Computed values

Formula & Space group & System & Functional & Remark & Result \\
\hline
SrPbSe$_{2}$ & R-3m & - & HSE06 & - & electron band mass 0.23 mₑ \\
Mg$_{3}$GeN$_{3}$ & R-3 & - & PBEsol & doubtful & lattice thermal conductivity parallel to c (300 K) 3.482 W m⁻¹ K⁻¹ \\
ordered W$_{0.5}$Mo$_{2.5}$Pt & P-4m2 & - & HSE06 & doubtful & DOS within ~0.2 eV of E$_{F}$ 0.703 states/eV per atom \\
Hf$_{2}$VS$_{2}$Se$_{4}$ & P3m1 & - & PBEsol+SOC & - & DOS within ~0.2 eV of E$_{F}$ 0.329 states/eV per atom; maximum site-projected spin moment 1.256 Bohr magnetons; highest atom-resolved orbital moment m$_{L}$ in absolute value 0.023 Bohr magnetons \\
MnPb2 & I4/mcm & on the lattice of MnSn2 & rev-vdW-DF2 & - & calculated energy band gap 0.00 eV \\
Pt$_{3}$Au$_{6}$ZnHg$_{2}$ & Cmm2 & +1% biaxial strain in the (100) plane & r2SCAN & - & atomic volume 17.3 Å³ per atom \\
Ca$_{3}$Cu$_{2}$ & P-3m1 & - & r2SCAN & - & heat of formation 0.03 eV atom⁻¹ \\
Y$_{4}$Te$_{3}$Se$_{2}$S$_{2}$ & C2 & - & r2SCAN & - & maximum phonon frequency at Γ (simulation cell) 262.1 cm⁻¹ \\